Computed values

interstitial H near the interface of Al2O3 on As-terminated In0.5Ga0.5As(001), 1.2 Å into In0.5Ga0.5As, measured from its bottom As-terminated (001) boundary with Al2O3 (interface 2), bonds to As: 1 at q = +1, 1 at q = -1 / HISS (remark: one site in one model; a metastable level in HSE06; includes a wider rearrangement of the stack; the same calculation in HSE06 missed its lab check) / 0/-1 CTL relative to the In0.5Ga0.5As VBM 0.46 eV